[DFT-r2SCAN] rocksalt ZnO(110) surface, 9.0 Å slab: specific surface energy = 1.75 J m⁻²
[DFT-PBE] Ga₅P₄As(11-20) surface (#160), 3.9 Å slab: specific surface energy = 0.53 J m⁻²
[DFT-r2SCAN] monoclinic Bi₂Pd(010) surface, 6.5 Å slab (remark: doubtful: it includes the strain energy of another functional's geometry): specific surface energy = 0.59 J m⁻²
[DFT-PBEsol] Ti₅C₂N₃(100) surface (#12), 10.1 Å slab: specific surface energy = 2.15 J m⁻²
[MACE-MPA-0 (machine-learned potential)] In₂AlPSb₂(010) surface (#44), 6.6 Å slab: specific surface energy = 0.46 J m⁻²
[SevenNet-0+D3(BJ) (machine-learned potential)] HInO2 (Pmn21), (100) surface, 9.8 Å film: specific surface energy = 1.31 J m⁻²
[r2SCAN+SOC] PbSiGe₂(11-20) surface (#160), 12.7 Å slab (remark: doubtful: it includes the strain energy of another functional's geometry): specific surface energy = 0.71 J m⁻²
[DFT-r2SCAN] L10 CuNi (P4/mmm), (110) surface, 8.7 Å film: specific surface energy = 2.22 J m⁻²